Calculations on Ta1 V4 in I4/m with PET-MAD-S 1.6 (machine-learned potential) yield a formation energy of 0.01 eV/atom.